{"compound": "VMn2As4", "space_group": "C2/m", "method": "r2SCAN", "density of states at the Fermi energy [per eV per atom]": 0.28}
{"compound": "SrNi2Fe2O7", "space_group": "I4/mmm", "method": "r2SCAN+U", "resistivity × MFP, worst axis [×10⁻¹⁶ Ω m²]": 468}